Calculated properties

At the SevenNet-0 (machine-learned potential) level, the titanium niobium sulfide TiNbS₄ [C2/m] shows a formation energy of -1.02 eV per atom.
At the DFT-PBEsol level, the zinc tin phosphide ZnSnP₁₄ [Pnma] (-3% uniaxial strain along [010]) (remark: doubtful) shows an energy relative to the unstrained cell of 9.160 meV/atom.
According to PET-OMAD-S (machine-learned potential), In4Al3As4Sb3 [R3m] has a shear modulus (Hill average) of 24.71 GPa, a Young's modulus (Hill average) of 63.92 GPa, an elastic constant C11 of 88.01 GPa, an elastic constant C12 of 33.46 GPa, an elastic constant C13 of 30.77 GPa and an elastic constant C33 of 97.59 GPa.
At the DFT-r2SCAN level, Sn2Si7C [R3m] shows a volume of 20.6 Å³ per atom.
According to DFT-r2SCAN, the strontium tin magnesium selenide Sr₂SnMg₂Se₅ [I4mm] has an electron effective mass of 0.19 electron masses.
At the DFT-r2SCAN level, VMoMnGe [F-43m] (remark: not the ground state; doubtful) shows a density of 8.274 g/cm³, a mean distance to the nearest neighbour of 2.615 Å, a lattice constant a of 6.040 Å and a mean distance from the Mo site to its 8 nearest neighbours of 2.615 Å.
According to DFT-r2SCAN, the sodium nickel oxide Na₂NiO₂ [Immm] (-1% biaxial strain in the (100) plane) has a calculated smallest direct gap of 1.702 eV.
According to MACE-MPA-0 (machine-learned potential), V4Mn [R-3m] (remark: without LO-TO splitting) has a highest zone-center phonon of 279 cm⁻¹.
At the Stillinger-Weber (force field) level, hexagonal zinc telluride [P6₃mc] (-2% uniaxial strain along [11-20]) shows an energy relative to the unstrained cell of 1.951 meV/atom and a uniaxial stress, positive in tension of -1.116 GPa.
According to LMBJ, Na₂HgSnSSe₃ [Cm] (remark: doubtful) has a hole mass (harmonic mean over directions) of 1.258 m_e.
At the DFT-PBEsol level, the lutetium scandium oxide LuSc₃O₆ [R3̄] (remark: doubtful) shows a hole mass (harmonic mean over directions) of 1.220 m_e.
At the DFT-PBEsol level, PdGeF₆ [R3̄m] (remark: doubtful: the cell is unstable against strain in DFT) shows an elastic constant C11 of 10.42 GPa, an elastic constant C12 of 4.74 GPa, an elastic constant C13 of 20.33 GPa, an elastic constant C33 of 148.8 GPa and an elastic constant C44 of 16.03 GPa.
At the DFT-HSE06 level, europous iodide [Pnma] shows a magnetic moment of 2.33 μB per atom.
According to DFT-r2SCAN, Ce₂Rh₃Al intermetallic [R3̄m] (remark: doubtful: a missing or small moment may come from starting with too little spin, or none) has an elastic constant C44 of 16.00 GPa.
At the DFT-PBEsol level, TiVO4 [Pmc21] (on the lattice of NbVO4) shows a density of states within about 0.4 eV of the Fermi level of 0.370 states/eV per atom, a spin polarisation near the Fermi level of 88.99 %, a shear modulus (Hill average) of 48.17 GPa, a Young's modulus (Hill average) of 117.3 GPa, a largest spin moment on one atom of 0.802 μB and a Poisson's ratio (Hill average) of 0.217.
At the DFT-r2SCAN level, Zr₃GeP [Cmcm] shows an elastic Debye temperature of 366.4 K.